First-principles data

Compound & Symmetry & Case & Method & Electronic DOS in a window of about ±0.2 eV centered on the Fermi energy [states/eV per atom] \\
\hline
Bi3Sb2Te2 & C2/m & (100) surface, 14.4 Å film & DFT-PBEsol & 0.346 \\